{"formula": "intermetallic TiNb3Ga2", "case": "(010)-oriented film, ca. 13 Å thick, in the ordered crystal's own setting, outermost Ga sites occupied by Zn", "xc": "PBEsol", "WF [eV]": 3.93}
{"formula": "Y3AsS2", "sg": "P-3m1", "case": "(11-20) surface, 3.9 Å film", "xc": "r²SCAN", "WF [eV]": 2.72}
{"formula": "Sc2IrO6 (scandium iridium oxide)", "sg": "P42/mnm", "case": "(001)-oriented surface, d_slab = 9.3 Å", "xc": "PBEsol", "WF [eV]": 3.88}
{"formula": "BaMg2Au", "sg": "R3m", "case": "(11-20) surface, 4.8 Å film", "xc": "HISS", "WF [eV]": 2.55}
{"formula": "LaYInGa", "sg": "F-43m", "case": "(110) surface, 5.3 Å film", "xc": "r²SCAN", "WF [eV]": 3.10}
{"formula": "BaMg2AuSi", "sg": "I4mm", "case": "(100) surface, 4.5 Å film", "xc": "HSE06", "WF [eV]": 2.48}
{"formula": "TaSe2 (tantalum selenide)", "case": "2D sheet", "xc": "r2SCAN+D3(BJ)", "WF [eV]": 5.55}
{"formula": "intermetallic ScNi2Zn", "sg": "P4/mmm", "case": "(110)-oriented surface, d_slab = 11.0 Å", "xc": "HSE06", "WF [eV]": 4.14}